crystal  space group  functional  remark  result
MgZrIrAl  F-43m  GGA-PBEsol  -  elastic stiffness coefficient c$_{44}$ 101.9 GPa; Poisson's ratio (Hill) 0.312; polycrystalline longitudinal elastic wave velocity v$_l$ 5.264 km s⁻¹; isotropic aggregate V$_S$ 2.752 km s⁻¹; elastic Debye temperature θ$_D$ 361.3 K
RbAlIn2Cl6  R3  GGA-PBEsol  -  elastic stiffness coefficient c$_{44}$ 6.33 GPa
MgRh$_2$Ga  Fm$\bar{3}$m  GGA-PBEsol  -  elastic stiffness coefficient c$_{44}$ 101.5 GPa; Poisson's ratio (Hill) 0.278; polycrystalline longitudinal elastic wave velocity v$_l$ 5.749 km s⁻¹; isotropic aggregate V$_S$ 3.188 km s⁻¹; elastic Debye temperature θ$_D$ 441.1 K
TiRuRhMg  F$\bar{4}$3m  GGA-PBEsol  -  elastic stiffness coefficient c$_{44}$ 76.99 GPa; direction-averaged Drude plasma frequency 5.441 eV; direction-averaged resistivity scaling figure of merit (ρ$_{0λ}$) 8.767 10⁻¹⁶ Ω m²; Poisson's ratio (Hill) 0.307; polycrystalline longitudinal elastic wave velocity v$_l$ 6.000 km s⁻¹; isotropic aggregate V$_S$ 3.164 km s⁻¹
Ba2MgS2Cl2  I4/mmm  SevenNet-0 (machine-learned potential)  -  elastic stiffness coefficient c$_{44}$ 4.21 GPa; frequency of the highest optical mode at Γ in the computed cell 304.5 cm^-1; Poisson's ratio (Hill) 0.369; polycrystalline longitudinal elastic wave velocity v$_l$ 3.718 km s⁻¹; isotropic aggregate V$_S$ 1.694 km s⁻¹; elastic Debye temperature θ$_D$ 184.9 K
Cs4BeAs2  R-3m  PET-OMat-S (machine-learned potential)  -  elastic stiffness coefficient c$_{44}$ 4.50 GPa; Poisson's ratio (Hill) 0.283; polycrystalline longitudinal elastic wave velocity v$_l$ 2.287 km s⁻¹; isotropic aggregate V$_S$ 1.258 km s⁻¹; elastic Debye temperature θ$_D$ 117.7 K
AuAsO$_4$  I$\bar{4}$  PET-MAD-S 1.6 (machine-learned potential)  -  elastic stiffness coefficient c$_{44}$ 32.23 GPa; Poisson's ratio (Hill) 0.234; polycrystalline longitudinal elastic wave velocity v$_l$ 3.959 km s⁻¹; isotropic aggregate V$_S$ 2.333 km s⁻¹; elastic Debye temperature θ$_D$ 323.6 K
Sc2ZnGeN4  I-4  MACE-MPA-0 (machine-learned potential)  -  elastic stiffness coefficient c$_{44}$ 65.20 GPa; Poisson's ratio (Hill) 0.348; polycrystalline longitudinal elastic wave velocity v$_l$ 6.400 km s⁻¹; isotropic aggregate V$_S$ 3.090 km s⁻¹; elastic Debye temperature θ$_D$ 438.0 K
LiCu$_2$Ge  Fm$\bar{3}$m  DFT-LDA  -  elastic stiffness coefficient c$_{44}$ 98.28 GPa; Poisson's ratio (Hill) 0.320
Ti$_6$AlSb$_2$  P$\bar{6}$2m  SevenNet-l3i5 (machine-learned potential)  doubtful: it relaxed to a cell whose proportions differ from the given one's by over 8%  elastic stiffness coefficient c$_{44}$ 51.05 GPa; Poisson's ratio (Hill) 0.408; polycrystalline longitudinal elastic wave velocity v$_l$ 5.089 km s⁻¹; isotropic aggregate V$_S$ 2.003 km s⁻¹; elastic Debye temperature θ$_D$ 256.9 K
IrCu$_3$  P6$_3$/mmc  MACE-MPA-0 (machine-learned potential)  -  elastic stiffness coefficient c$_{44}$ 39.48 GPa; Poisson's ratio (Hill) 0.365; polycrystalline longitudinal elastic wave velocity v$_l$ 4.311 km s⁻¹; isotropic aggregate V$_S$ 1.988 km s⁻¹; elastic Debye temperature θ$_D$ 286.3 K
In$_2$Al$_2$AsBi$_3$  P$\bar{4}$m2  GGA-PBEsol  -  elastic stiffness coefficient c$_{44}$ 23.14 GPa; Poisson's ratio (Hill) 0.320; polycrystalline longitudinal elastic wave velocity v$_l$ 3.262 km s⁻¹; isotropic aggregate V$_S$ 1.677 km s⁻¹; elastic Debye temperature θ$_D$ 175.8 K